{"formula": "cubic HfPdCuGa", "sg": "F4̄3m, #216", "xc": "HISS", "density of electronic states g(E) within roughly 0.4 eV on either side of the Fermi level [states/eV per atom]": 0.249}